Computed values

| crystal | case | theory | remark | result |
|---|---|---|---|---|
| dissociation of adsorbed SiBr₄ into SiBr₃* and Br* on Si-terminated t-WSi₂(112) (tetragonal) | - | RPBE//rev-vdW-DF2 | not checked against measurements | ΔE of reaction with adsorbates at infinite separation -1.59 eV |
| bare (1̄11) surface of the monoclinic polymorph of HfO₂ | ordered monolayer of the thiol C8H18S (R-SH → RS* + H*, R = octyl, H* on a surface anion) | optB88-vdW on rev-vdW-DF2 geometries | not checked against measurements; a small difference, which magnifies errors; at one density or more, protons moved, so the layer isn't quite the equation's product | differential reaction energy per molecule from 2.29 to 4.58 molecules/nm² (negative = favorable) -1.6 eV |
| free-standing GaTe monolayer with Te at the Ga site | - | dielectric-dependent range-separated hybrid r2SCAN | such values missed their lab check | ε(0/+) − Ev 0.71 eV; Ec − ε(0/+) 2.13 eV; (+1/0) transition level referenced to vacuum -5.38 eV; ε(−/0) − Ev 1.46 eV; Ec − ε(−/0) 1.38 eV; (0/-1) transition level referenced to vacuum -4.63 eV |
| polar orthorhombic (Pca21) Hf₀.₅Zr₀.₅O₂ with Gd on 6.25% of the cation sites and compensating vacancies on 1.56% of the O sites | biaxially strained (-1%) (001) film, single Hf₁₅Zr₁₅Gd₂O₆₃ SQS, coherent polarization reversal by exchange of the polar and nonpolar spacer layers | r2SCAN+rVV10 | not checked against measurements | ferroelectric switching energy barrier 52.4 meV per formula unit; ΔE(reversed − initial), same dopant site occupancy 23.0 meV per formula unit; Ps along c (ΔP/2) 51.6 μC/cm2 |